Calculated properties

wurtzite GaN co-doped with Sr (12.5% of cation sites) and Zr (12.5% of cation sites), stress-free, one quasi-random Ga36Sr6Zr6N48 cell, single domain by DFT (LDA) (remark: the same calculation in r2SCAN+rVV10 missed its lab check) → piezoelectric charge constant d33 7.1 pm/V, piezoelectric charge constant d31 -3.5 pm/V, piezoelectric charge constant d15 -5.2 pm/V, piezoelectric strain coefficient d33,f of a laterally clamped film, along c 4.15 pm/V
wz-Ga$_{0.75}$Sc$_{0.25}$N with O impurities on 6.25% of anion lattice sites, compensated by vacancies on 2.08% of cation lattice sites, stress-free, one quasi-random Ga35Sc12N45O3 cell, single domain by DFT (LDA) (remark: the same calculation in r2SCAN+rVV10 missed its lab check) → piezoelectric charge constant d33 10.8 pm/V, piezoelectric charge constant d31 -4.5 pm/V, piezoelectric charge constant d15 -4.1 pm/V, piezoelectric strain coefficient d33,f of a laterally clamped film, along c 6.40 pm/V